Calculated properties

Sc4ZrS (C2/c, No. 15), at 2 GPa; SCAN; density of states within about 0.4 eV of the Fermi level 0.943 states/eV per atom
Nb2CN (P-3m1, No. 164), +0.75% biaxial strain in the (10-10) plane; r²SCAN; density of states within about 0.4 eV of the Fermi level 0.381 states/eV per atom; energy relative to the unstrained cell 2.347 meV/atom; mean in-plane stress, positive in tension 4.778 GPa